{"compound": "Cs2K4Pd3C6", "space_group": "C2221", "method": "r²SCAN, from the elastic constants", "compressional wave speed in the polycrystal [km s⁻¹]": 3.92, "S-wave velocity V_S of the polycrystalline aggregate [km s⁻¹]": 1.95, "elastic Debye temperature [K]": 188}
{"compound": "SrCaB12O8N8", "space_group": "C2", "method": "r²SCAN, from the elastic constants", "compressional wave speed in the polycrystal [km s⁻¹]": 7.74, "S-wave velocity V_S of the polycrystalline aggregate [km s⁻¹]": 4.33, "elastic Debye temperature [K]": 492}
{"compound": "ZnGaGeN3", "space_group": "P21", "method": "r²SCAN, from the elastic constants", "compressional wave speed in the polycrystal [km s⁻¹]": 7.38, "S-wave velocity V_S of the polycrystalline aggregate [km s⁻¹]": 4.17, "elastic Debye temperature [K]": 613}
{"compound": "CdZn3Ni4Pd2Pt2O16", "space_group": "C2", "method": "r²SCAN+U, from the elastic constants", "compressional wave speed in the polycrystal [km s⁻¹]": 5.82, "S-wave velocity V_S of the polycrystalline aggregate [km s⁻¹]": 2.73, "elastic Debye temperature [K]": 408}
{"compound": "MgTe2", "space_group": "Pnnm", "method": "r²SCAN, from the elastic constants", "compressional wave speed in the polycrystal [km s⁻¹]": 3.63, "S-wave velocity V_S of the polycrystalline aggregate [km s⁻¹]": 1.98, "elastic Debye temperature [K]": 206}
{"compound": "Ni5O8", "space_group": "R-3m", "method": "r²SCAN+U, from the elastic constants", "compressional wave speed in the polycrystal [km s⁻¹]": 6.63, "S-wave velocity V_S of the polycrystalline aggregate [km s⁻¹]": 3.78, "elastic Debye temperature [K]": 559}
{"compound": "Ir2Pt3P10", "space_group": "P21/c", "method": "r²SCAN, from the elastic constants", "compressional wave speed in the polycrystal [km s⁻¹]": 6.44, "S-wave velocity V_S of the polycrystalline aggregate [km s⁻¹]": 3.87, "elastic Debye temperature [K]": 509}
{"compound": "GaAl4P5", "space_group": "R3m", "method": "r²SCAN+rVV10, from the elastic constants", "compressional wave speed in the polycrystal [km s⁻¹]": 7.67, "S-wave velocity V_S of the polycrystalline aggregate [km s⁻¹]": 4.34, "elastic Debye temperature [K]": 524}
{"compound": "BeAl2HfN4", "space_group": "Pc", "method": "r²SCAN, from the elastic constants", "compressional wave speed in the polycrystal [km s⁻¹]": 7.16, "S-wave velocity V_S of the polycrystalline aggregate [km s⁻¹]": 3.85, "elastic Debye temperature [K]": 577}
{"compound": "Li2YScC2", "space_group": "R3m", "method": "r²SCAN, from the elastic constants", "compressional wave speed in the polycrystal [km s⁻¹]": 7.09, "S-wave velocity V_S of the polycrystalline aggregate [km s⁻¹]": 4.00, "elastic Debye temperature [K]": 538}